Compound	Space group	Case	Theory	Ionization potential [eV]
Li4NH	I41/a	(001) surface, 12.3 Å film	HSE06@PBE	3.24